Simulation summary

When a Pd dopant on a Zr site in hafnium zirconate (HfZrO4) (P-1) (chemically ordered alloy) is calculated with G0W0 from r²SCAN + r²SCAN relaxation energies (remark: less sure for a partly filled d or f shell; an unsure finite-size correction; the host's gap may be too narrow; not converged with the cell's size; not checked against measurements), the transition level above valence band (-3/-4) is 4.90 eV. When interstitial C in InAl3As4 (P-43m) (an ordered alloy) is calculated with DD-RSH-CAM, the distance from the C atom to its nearest neighbour, Al (charge +1) is 1.88 Å, the distance from the C atom to its nearest neighbour, As (charge 0) is 1.92 Å, the distance from the C atom to its nearest neighbour, Al (charge -1) is 1.91 Å and the distance from the C atom to its nearest neighbour, Al (charge -2) is 1.92 Å. We ran LC-ωPBE-D3(BJ)/SMD//B3LYP-D4 on the aqueous cleavage of the Si-O bond of Si(OH)2-O in the ring Si(OH)2O(SiH2O) (a cluster model of strained SiO2) by F⁻ with NH4⁺ (3 extra explicit H2O, [preassociated etchant] = 1 M, associative mechanism) (remark: this method missed its lab check) and found that its Gibbs energy barrier at 25 °C (largest rise from the reactants or any minimum reached first) is 24.9 kJ/mol and its log10 of the Eyring rate per bond in s⁻¹ (25 °C, 1 mol/L of preassociated etchant) is 8.4. We ran DFT-HSE06 on a Be dopant on an Al site in α-aluminium oxide (charge +2, spin 3/2, about C3 symmetry, nucleus: Al with 6 O at 1.85 to 1.97 Å, 1.92 Å from the atom with the most spin, mean of 3 alike) (remark: the isotropic part lacks core polarization) and found that its isotropic ²⁷Al hyperfine coupling a is -5.56 MHz and its axial ²⁷Al hyperfine coupling b (A∥ = a + 2b) is 0.42 MHz. When Hg on Mg's site in MgO (Fm-3m) (charge +1, spin 1/2, about D4h symmetry, nucleus: O with 5 Mg at 2.09 to 2.17 Å and 1 Hg at 2.17 Å, 2.17 Å from the atom with the most spin, mean of 4 alike) is calculated with r²SCAN on HSE06 geometries, the quadrupole coupling eQVzz/h of ¹⁷O is -5.56 MHz and the net spin on the atom (in its Voronoi cell) is 0.175 electrons. When solute Cd atoms in titanium disilicide (TiSi2) (Fddd) (element-rich limits at μi = μi(pure element) or where a vacancy formation energy reaches zero, other compounds neglected) is calculated with DFT-r2SCAN (remark: this method missed its lab check), the equilibrium activation energy of diffusion by Si vacancies, from its most stable site (Ti-rich) is 2.09 eV and the equilibrium activation energy of diffusion by Si vacancies, from its most stable site (Si-rich) is 2.88 eV. We ran DFT-r2SCAN on a Zn atom (bonded to 5 O; to 4 O without the defect; 2.65 Å from the defect) at interstitial H (charge -1; as a hydroxyl; nearest metals In at 2.3 Å, In at 2.5 Å, Zn at 2.5 Å, Zn at 2.6 Å and Zn at 2.7 Å) in non-crystalline In–Ga–Zn oxide with [In]:[Ga]:[Zn] = 2:1:3 (remark: such values missed their lab check; a learned potential made the glass; metals trap two of the electrons, and in HSE06 such forms are almost never as stable as charge +1) and found that its quadrupole coupling C_Q of ⁶⁷Zn is 14.7 MHz and its field-gradient asymmetry η is 0.64. We ran DD-r²SCAN on a Be–Zn defect pair (Be_Ga–Zn_Ga) in β-gallia (C2/m) (ground-state structure at each charge state q) (remark: the pair may not be bound; not checked against measurements) and found that its relaxation volume (charge -2, Fermi level at the valence band top) is -2.3 Å³, its relaxation volume (charge -2, Fermi level at the conduction band bottom) is -16.6 Å³, its slope of the formation energy with tensile biaxial strain in the (001) plane (charge -2, Fermi level at the valence band top) is 12 meV/% and its slope of the formation energy with tensile strain under uniaxial stress along [100] (charge -2, Fermi level at the valence band top) is -9 meV/%. We ran binary-encounter-Bethe (BEB) theory on G0W0 levels//ωB97X-D3(BJ) on gaseous AsCl2(hmds) (name: (bis(trimethylsilyl)amino)dichloroarsine) (remark: not checked against measurements) and found that its total electron-impact ionization cross section at 70 eV is 38.8 Å², its total electron-impact ionization cross section at 100 eV is 37.0 Å², its total electron-impact ionization cross section at 200 eV is 28.5 Å², its total electron-impact ionization cross section at 500 eV is 16.3 Å² and its total electron-impact ionization cross section at 1000 eV is 9.74 Å². We ran DFT-r2SCAN on Se on O's site in tetragonal BaTiO3 (P4mm) (on the 1b site with 2 Ti neighbours at a mean 2.05 Å) (remark: the perfect host is probably unstable at 0 K) and found that its Bader charge of the Se atom (defect charge +4) is 0.84 e, its Bader charge of the Se atom (defect charge +2) is -0.16 e and its Bader charge of the Se atom (defect charge 0) is -1.03 e. We ran rev-vdW-DF2 on RhF6 adsorbed on the Rh(111) surface precovered with 11.9 × 10^14 Al atoms/cm² (supercell area of 1.01 nm²) (remark: this method missed its lab check on clean surfaces; it may split as it lands; the search may have missed a lower arrangement of the layer) and found that its adsorption energy (negative if bound) is -8.63 eV and its change in adsorption energy from the clean surface (positive if weaker) is -4.55 eV. When WOF4* dissociation to WOF3* + F* over Si-precovered, Si-terminated tetragonal WSi2(112) (14.5 adatoms/nm²) (supercell area of 1.24 nm²) is calculated with r²SCAN+rVV10//rev-vdW-DF2 (remark: the same calculation in rev-vdW-DF2 missed its lab check on clean surfaces' barriers; the search may have missed a lower arrangement of the layer), the energy of the transition state relative to the gas-phase reactant is -0.46 eV.